DFT results

Task: estimate the r2SCAN result for WMoGe2Si2 (Amm2).
Answer: λ_e-ph 0.120 and electron mean free path at 300 K 30.17 nm

Task: estimate the r2SCAN result for MgYCu₄ (F4̄3m).
Answer: λ_e-ph 0.255 and electron mean free path at 300 K 10.38 nm